Compound, System, Functional, Remark, Result
amorphous indium gallium oxide with an atomic In:Ga ratio of 1:1, "O atom (bonded to 1 In and 2 Ga; 3.43 Å from the defect) at interstitial H (charge -1; as a hydroxyl; nearest metals Ga at 2.6 Å, In at 2.6 Å, In at 2.6 Å, Ga at 3.1 Å and In at 3.2 Å)", HSE06 on r2SCAN geometries, "such values missed their lab check; a learned potential made the glass; it may ionize in a larger cell; metals trap two of the electrons, and in HSE06 such forms are almost never as stable as charge +1; includes a lasting rearrangement of the glass", ¹⁷O C_Q 5.84 MHz
GaN, "P(N)–Ca(Ga) pair, net spin 0 μB at charge +3 and 1 μB at charge +2, in a metastable form at charge +3", hybrid DFT (HSE06), it has rearranged away from the named sites; one charge is never the lowest (negative U); the same atoms are lower as another defect; such values missed their lab check, PL band width W(0 K) for electron capture by the +3 state 0.39 eV
surface reaction RuCl2(CO)3(ads) + AlH3(ads) → RuCl(CO)3(ads) + AlH3Cl(ads) on Al/Ru-terminated RuAl(110), -, harmonic transition-state theory on optB88-vdW//rev-vdW-DF2, "the same calculation in rev-vdW-DF2 missed its lab check on barriers; a much lower path may exist; the path's real top is probably higher; only an estimate, as no saddle converged", "lg(k_f/s⁻¹) at 200 °C, site-normalised, unit coverages -8.3; lg(k_f/s⁻¹) at 300 °C, site-normalised, unit coverages -4.5; lg(k_f/s⁻¹) at 400 °C, site-normalised, unit coverages -1.8; log10(k_rev/s⁻¹) at 300 °C, per site at unit coverages -6.7"
amorphous In-Ga-Zn oxide (In:Ga:Zn = 3:1:2), "O atom (bonded to 1 Ga and 3 Zn; 2.65 Å from the defect) at interstitial H (charge -1; as H on metal; nearest metals In at 1.8 Å, Zn at 2.0 Å, Ga at 2.7 Å, In at 2.8 Å and Zn at 2.9 Å)", LAK on r2SCAN geometries, such values missed their lab check; a learned potential made the glass; usually not the lowest form at this charge; includes a lasting rearrangement of the glass, ¹⁷O C_Q 3.78 MHz
amorphous gallium zinc oxide with an atomic Ga:Zn ratio of 5:1, "O atom (bonded to 2 Ga; 3.34 Å from the defect) at interstitial H (charge +1; as a hydroxyl; nearest metals Ga at 2.3 Å, Zn at 2.4 Å, Zn at 2.8 Å, Ga at 3.0 Å and Ga at 3.3 Å)", LAK on r2SCAN geometries, such values missed their lab check; a learned potential made the glass, ¹⁷O C_Q 4.87 MHz
vacant In site near the boundary between Al2O3 and In0.5Ga0.5As(110), "2.6 Å into the In0.5Ga0.5As from interface 2, the lower (110) face of In0.5Ga0.5As against Al2O3, at a site bonded to 4 As", TASK, one site in one model; a metastable level in HSE06; the defect moves or rebonds away from this site; includes a wider rearrangement of the stack; the same calculation in HSE06 missed its lab check, "E(+1/0) − E_V, with E_V of In0.5Ga0.5As 0.78 eV"
atomic I coadsorbed with 9.9 preadsorbed CO per nm² on Rh(111), 1.01 nm² cell, rev-vdW-DF2, -, minimum bond length from adsorbed-species iodine to surface rhodium 2.69 angstrom
amorphous gallium zinc oxide with an atomic Ga:Zn ratio of 2:1, "Ga atom (bonded to 4 O; 3.87 Å from the defect) at an O vacancy (charge 0; the missing O was bonded to 3 Ga; nearest metals Ga at 1.4 Å, Ga at 1.6 Å, Ga at 2.0 Å, Zn at 3.4 Å and Ga at 3.5 Å)", DFT (r2SCAN), not checked against measurements; a learned potential made the glass; with the core hole its sign may differ, Ga 1s XPS binding energy shift (initial-state approximation) referenced to the mean of all Ga sites in the defect-free film -0.38 eV; initial-state ΔBE(Ga 1s) vs. the same atom without the defect -0.16 eV